First-principles data

Within ωB97M-V//ωB97X-D3(BJ), gaseous LuI (name: lutetium monoiodide) (remark: not checked against measurements) is found to have a vertical IP of 7.10 eV and an adiabatic IP of 7.12 eV. Within rev-vdW-DF2, NH₃* → NH₂* + H* on the Mo/N-terminated β-Mo₂N(001) surface (remark: not checked against measurements; the program warned about an electronic state) is found to have a reaction energy relative to isolated adsorbed species, without coadsorbate interactions of -0.25 eV. the gas-phase dissociation ZnH(vinyl) → Zn(vinyl) + H was studied in r2SCAN-D4//ωB97X-D3(BJ) (remark: not checked against measurements), where its bond strength (BDE, 0 K) equals 3.33 eV. Within r2SCAN+rVV10, the reaction O(surface) + 2 HCl(g) → 2 Cl(surface) + H2O(g) on initially bare amorphous Al2O3, after replacing 7.2 O per nm² by 2 Cl each (1.11 nm² cell) (remark: not checked against measurements; a rebuilt layer, which a real surface needn't reach; one patch of a glass that a learned potential made) is found to have a mean energy of reaction for building up this coverage from zero of -0.62 eV and an incremental reaction energy, averaged from 5.4 per nm² up to this coverage of -0.03 eV. Within PBE0-D3(BJ), the gas-phase reaction IrCp(chd) → IrCp + chd (chd: 1,3-cyclohexadiene) is found to have a min. d(Ir-C) to the dissociating ligand, reactant structure of 2.103 angstrom, a max. Ir-C bond length, leaving ligand in reactant of 2.120 angstrom, a sum of Wiberg-Mayer bond orders to the leaving ligand of 1.99, a net charge on the dissociating ligand in the undissociated reactant from Bader analysis of -0.29 e and a De (frozen fragment geometries) of 704 kJ mol⁻¹. The reaction Sc* + PMe3(g) → Sc(PMe3)* at a top Sc atom (originally bonded to 5 F) on ScF3(100) at its fivefold site (1.62 nm² cell) was studied in r2SCAN+rVV10 (remark: not checked against measurements), where its ligand-uptake reaction energy equals -1.71 eV. Within r2SCAN-D4//ωB97X-D3(BJ), gaseous Ag(C2H4) (name: (ethylene)silver) (remark: not checked against measurements) is found to have a vertical IP of 6.59 eV, an adiabatic IP of 6.16 eV, a vertical EA of 0.67 eV, an adiabatic EA (anion relaxes to weakly associated fragments) of 1.17 eV and a negative-ion vertical detachment energy (ion made up of loosely held fragments) of 1.30 eV. gas-phase RuH₃ fragmenting into RuH₂ and atomic hydrogen was studied in CCSD(T)//ωB97X-D3(BJ) (remark: not checked against measurements), where its bond strength (BDE, 0 K) equals 2.57 eV. Within r²SCAN, Sr-substituted polar orthorhombic Hf₀.₅Zr₀.₅O₂ with Sr on 9.38% of cation sites and 4.69% of the O sites vacant to compensate it (stress-free, one quasi-random Zr15Hf14Sr3O61 cell, single domain, axis 1 the long one and 3 along the polarization as counted from fluorite) (remark: not checked against measurements) is found to have a 33 component of the piezoelectric strain tensor d of -2.6 pm/V, a 31 component of the piezoelectric strain tensor d of -0.7 pm/V, a 32 component of the piezoelectric strain tensor d of -2.7 pm/V, a 15 component of the piezoelectric strain tensor d of 3.1 pm/V, a 24 component of the piezoelectric strain tensor d of 9.1 pm/V and an effective piezoelectric coefficient d33,f of a clamped film along c of -3.63 pm/V. CH₃F on clean NiAl(110) (coverage 1.08 per nm², intact) was studied in r2SCAN+rVV10 (remark: this method missed its lab check), where its adsorption energy, defined as E(adsorbate/surface) − E(surface) − E(free adsorbate) equals -0.32 eV. An In atom (neighbours O at 2.03, 2.09, 2.10, 2.19 and 2.29 Å; nearest metal Zn at 3.12 Å; 4.39 Å from the defect) at an O vacancy (charge +1; the missing O was bonded to 3 Ga; nearest metals Ga at 1.8 Å, Ga at 2.4 Å, Ga at 2.8 Å, Ga at 2.9 Å and Ga at 3.1 Å) in In-Ga-Zn oxide (amorphous, 1:4:1 metal atomic ratio) was studied in HSE06 on r2SCAN geometries (remark: a learned potential made the glass; this form is never the stable one in HSE06), where its integrated s spin density within the atom's PAW sphere equals 0.002 electrons, its p-projected spin density integrated over the atomic PAW sphere equals 0.002 electrons and its d-orbital spin population in the atom's PAW sphere equals 0.001 electrons. Within RPBE, a dangling bond of C3≡Si• type near the Al₂O₃/4H-SiC(0001) interface (0.8 Å into the 4H-SiC from interface 1, the Si face, (0001), of 4H-SiC against Al2O3, total charge 0, reaction: Si• + H2O → Si-OH + H) (remark: one path at one site in one model; an end point may not be fully relaxed; more than one step, with one saddle converged; not checked against measurements) is found to have a relative energy of the transition state (zero: separated neutral dangling bond and H₂O gas molecule) of 0.57 eV.